First-principles data

crystal	system	theory	remark	baseline mean ICOHP per surviving O–Ga back bond, prior to modification, surface O that goes on to bond 1 added H [eV]	⟨ICOHP⟩ of intact O–Ga backbonds, after modification, surface O with 1 added H [eV]
reconstructed clean β-Ga2O3(010) surface after adsorption of 10.2 H/nm²	A = 1.37 nm² per surface cell	r²SCAN+rVV10	a rebuilt layer, which a real surface needn't reach; from a provisional projection	-5.88	-4.78